DFT results

| crystal | space group | system | method | density of states within about 0.4 eV of the Fermi energy [states/eV per atom] | near-EF spin polarization [%] | total spin magnetic moment of the cell [μ_B] | max. atomic spin moment ms [μ_B] |
|---|---|---|---|---|---|---|---|
| TbAl2 | Fd-3m | Sn substituting for Al, 1 in 16 | DFT (PBEsol) | 2.383 | -79.62 | 49.27 | 6.033 |